rev-vdW-DF2//r2SCAN+rVV10 gives the reaction Sn* + 4 F* + 4 HNMe2(g) → Sn vacancy + Sn(NMe2)4(g) + 4 HF(g) at a top Sn atom (originally bonded to 6 F) on SnF4(001) (1.65 nm² cell) (remark: r2SCAN+rVV10 missed its lab check on which materials etch) an energy of the overall reaction per atom removed of 5.40 eV.

r2SCAN+rVV10 gives the etch reaction LaCl3(s) + 2 N2H4(g) → LaCl3(N2H4)2(g) of LaCl3 in its bulk form (P63/m) an energy of the overall reaction per atom removed of 0.87 eV.

HSE06-D3(BJ)//r2SCAN+rVV10 gives the reaction Al* + 3 F* + CH4(g) → Al vacancy + AlF2(CH3)(g) + HF(g) at a top Al atom (originally bonded to 6 F) on sixfold-coordinated site on the α-AlF3 (01-12) surface (1.92 nm² cell) (remark: r2SCAN+rVV10 missed its lab check on which materials etch) an energy of the overall reaction per atom removed of 6.93 eV.

RPBE//r2SCAN+rVV10 predicts that the reaction Zr* + 4 F* + 2 THF(g) → ZrF4(THF)2(g) at the added Zr atom (originally bonded to 6 F) on β-ZrF4(100) with one added ZrF4 unit (1.54 nm² cell) (remark: not checked against measurements) has an energy of the overall reaction per atom removed of -0.96 eV.

rev-vdW-DF2//r2SCAN+rVV10 predicts that the etch reaction GaF3(s) + THF(g) → GaF3(THF)(g) of GaF3 in its bulk form (R-3c) (remark: only r2SCAN+rVV10 has a lab check's verdict) has an energy of the overall reaction per atom removed of 0.92 eV.